Computed values

Cs2ZrBr5Cl [I4mm]; r²SCAN+rVV10; mean Bader charge (Cs): 0.86 e; mean Bader charge (Zr): 2.31 e; mean Bader charge (Br): -0.67 e; mean Bader charge (Cl): -0.70 e
BaCdAs2O7 [P-1]; r²SCAN shifted to the HSE06 gap; refractive index at long wavelengths: 1.79; electronic permittivity: 3.19; refractive index at 589 nm: 1.81; birefringence at long wavelengths: 0.016; birefringence at 589 nm: 0.017; Abbe number: 46
LiCaCrF6 [P312]; r²SCAN+U; electron density of states mass: 10 m_e; effective density of conduction states at 300 K: 8.3e+20 per cm³; distance to the next conduction band of its spin: 0.03 eV; distance to the conduction bottom of the other spin: 0.83 eV; hole mass: 24 m_e; hole density of states mass: 22 m_e
Zr6In2S [Fm-3m]; r²SCAN; mean Bader basin volume (Zr): 19.7 Å³; mean Bader basin volume (In): 31.2 Å³; mean Bader basin volume (S): 21.0 Å³